Calculated properties

When Ca2H2O2ClBr (P3m1, no. 156) (using the Pb2H2O2ClBr cell parameters) is calculated with HSE06, the theoretical band gap is 5.3 eV. We ran GLLB-SC on Cd2GeSiAs4 (I-4, no. 82) and found that its theoretical band gap is 0.6 eV. We ran DD-r2SCANH on LiTaO3 (P-1, no. 2) and found that its theoretical band gap is 7.2 eV. In the lab, LiTaO3 (R3c) shows a band gap of 4.7 eV. We ran HSE06 on monoclinic ZrMo2O8 (C2/c, no. 15) (+2% strain along the [100] axis, no transverse cell relaxation) and found that its theoretical band gap is 4.3 eV. When Sc2PdZn (P4/mmm, no. 123) is calculated with LDA (VWN), the theoretical band gap is 0.0 eV. We ran M05-2X on BaFeZnF6 (P312, no. 149) and found that its theoretical band gap is 7.4 eV. We ran HSE06+D3(BJ) on Hf3Te2 (I4/mmm, no. 139) (uniaxial strain ∥ [100]: +4.5%) and found that its theoretical band gap is 0.0 eV. When WC-type MoN ([1-100]–[11-20] shear strain: +1.5%) is calculated with HSE06, the theoretical band gap is 0.0 eV. Measurements on unstrained MoN (phase not stated) find a band gap of 0 eV (a metal, no gap). We ran rVV10 on VPd7 (I4/mmm, no. 139) (uniaxial strain ∥ [110]: +2%) and found that its theoretical band gap is 0.0 eV. We ran r2SCAN on BaSr2CdTe4 (Cmmm) and found that its theoretical band gap is 1.5 eV. We ran r2SCAN+rVV10 on Ta3WMo2 (P4/mmm) and found that its theoretical band gap is 0.0 eV. We ran evGW0@r2SCAN on NaAg2ScCl6 (R3, no. 146) and found that its theoretical band gap is 5.5 eV. When HfTiNS (P-3m1, no. 164) is calculated with PBEsol+DMFT, the theoretical band gap is 0.0 eV. We ran HSE06 on Au2SnCuIn2 (P-4m2, no. 115) and found that its theoretical band gap is 0.0 eV. When Ti2Ta2Cr (P-1, no. 2) is calculated with PBEsol, the theoretical band gap is 0.0 eV. We ran PBEsol on Ga3Al2AsSb4 (R3m, no. 160) (-2.4% strain along the [0001] axis, no transverse cell relaxation) and found that its theoretical band gap is 0.0 eV.